Simulation summary

According to HSE06+D3(BJ), rhombohedral HfSn2Se6 [R-3] (+1.2% [11-20] uniaxial strain) has a theoretical lowest direct band-gap energy E_dir of 1.094 eV, an energy relative to the unstrained structure of 1.050 meV per atom and a tension-positive uniaxial stress of 1.122 GPa.
According to DD-r2SCANH, orthorhombic SnSiO4 [Cmmm] ((001) biaxial strain, ε = -1.5%) has a theoretical lowest direct band-gap energy E_dir of 5.680 eV.
At the r2SCAN+D3(BJ) level, trigonal NbWSSe3 [P3m1] (at 4 GPa) shows a lattice constant a of 3.296 Å, a unit-cell parameter c of 12.26 Å, a mass density of 7.855 g/cm³, a nearest-neighbor distance averaged over all atoms of 2.505 Å, a shortest center-to-vertex distance in the S coordination polyhedron of 2.417 Å and a maximum first-shell bond length around sulfur of 2.417 Å.
According to HSE06+D3(BJ), orthorhombic OsOCl2 [Immm] has an electronic DOS in a window of about ±0.2 eV centered on the Fermi energy of 0.172 states/eV per atom and a mean Fermi speed of 10.33 10⁵ m/s.
At the r2SCAN+rVV10 level, delafossite PdCoO2 [R-3m] shows an electronic DOS in a window of about ±0.2 eV centered on the Fermi energy of 0.123 states/eV per atom.
At the HSE06 level, rhombohedral FePbF6 [R-3] shows a largest on-site spin moment of 4.200 μB.
At the GGA-PBEsol level, Zr2AsP [R3m] (remark: doubtful) shows a c-axis unscreened plasma energy of 1.175 eV and a ρ0λ along c of 121.1 10⁻¹⁶ Ω m².
According to MACE-MPA-0 (machine-learned potential), hexagonal Ta4Nb3 [P6/mmm] ((0001) biaxial strain, ε = -1.2%) (remark: without LO-TO splitting) has a highest phonon wavenumber at q = 0 (without LO–TO splitting) of 314 cm^-1.
According to HISS, monoclinic Zr4AuIn [P2/m] has a volume of 22 Å^3/atom.
At the LDA+SOC level, tetragonal Fr2SbIBr4 [I4mm] shows a volume of 39 Å^3/atom.
According to PET-OMAD-S (machine-learned potential), Ti3Mo [Immm] has a volume of 16 Å^3/atom.
According to PBEsol+U, rhombohedral SrFeF6 [R-3] has a magnetization M of 0.5 μB/atom.